Task: estimate the TPSS result for AsO2 in No. 12 (remark: doubtful).
Answer: reciprocal of the direction-averaged inverse hole effective mass 0.940 m_0

Task: estimate the HSE12 result for NiTaTiSi5 in No. 123.
Answer: computed band gap 0.00 eV

Q: What does HSE06 give for PuCl3 in No. 176?
A: The magnetic moment per atom is 1.25 μ_B/atom.

Task: estimate the r2SCAN+D3(BJ) result for TiNb2MoS8 in Imm2 (at 0.5 GPa).
Answer: lattice parameter along the a axis 3.270 angstrom, lattice parameter b 24.05 angstrom, cell length c 5.724 angstrom, calculated density 4.324 g/cm^3, average nearest-neighbour interatomic distance 2.434 angstrom and minimum first-shell coordination distance d_min of Nb 2.456 angstrom

Q: What does r²SCAN give for ZnAuSr2 in No. 11?
A: The average volume per atom is 30.4 Å³ per atom.

Q: What does r²SCAN give for MoPd9Au2 in I4/mmm?
A: The calculated density is 13.03 g/cm^3, the average nearest-neighbour interatomic distance is 2.721 angstrom, the lattice parameter along the a axis is 5.628 angstrom, the cell length c is 23.30 angstrom and the mean distance between the molybdenum site and the 12 closest atoms is 2.744 angstrom.

Q: What does optPBE-vdW give for SnInSe in No. 166?
A: The average volume per atom is 33.8 Å³ per atom.

Q: What does PBEsol give for CoIn4 in No. 72?
A: The computed band gap is 0.00 eV.